compound & space group & system & functional & result \\
\hline
InAuSb₂ & R3m & - & DFT-PBE & volume per atom 33.0 A^3/atom \\
Hg2STe & P3m1 & +2% biaxial strain in the (0001) plane & PET-MAD-S 1.6 (machine-learned potential) & volume per atom 31.4 A^3/atom \\
TaNb₂P₃ & Cm & - & DFT-PBEsol & unit-cell parameter a 11.77 Å; b 3.313 Å; c-axis lattice parameter 9.951 Å; density 8.199 g/cm^3; average nearest-neighbor distance ⟨d_NN⟩ 2.515 Å; lattice angle β of the conventional cell 106.4 ° \\
KH₃F₄ & R3̄c & - & HSE06@PBE & calculated VBM–CBM gap 9.57 eV \\